Computed values

Crystal	Symmetry	Functional	Result
Au6Y2Si3	P-62m, #189	r²SCAN	mean Bader charge (Y) 1.87 e; mean Bader charge (Au) -1.01 e; mean Bader charge (Si) 0.77 e
NpAcO4	C2/c, #15	r²SCAN	nearest neighbours (Np–O) 2.04 Å; nearest neighbours (Ac–O) 2.55 Å
RuCrSr2O6	C2/m, #12	r2SCAN+U	net moment 0.00 μB/atom
MnP4O11	P2_1/c, #14	r2SCAN+U shifted to the HSE06 gap	refractive index at long wavelengths 1.56; electronic permittivity 2.43; refractive index at 589 nm 1.57; birefringence at long wavelengths 0.036; birefringence at 589 nm 0.037; Abbe number 73
CuPt2Ba3	Pnma, #62	r²SCAN	energy of formation -0.62 eV/atom
ZnIr2Mg8	C2/m, #12	r²SCAN	bulk modulus 64 GPa
Al2MgBa6	Immm, #71	r²SCAN	states at the Fermi level 0.72 per eV per atom
SbOF3	Cmcm, #63	r2SCAN+rVV10	quadrupole coupling size (O) 10.8 MHz; highest NQR line (O) 3.23 MHz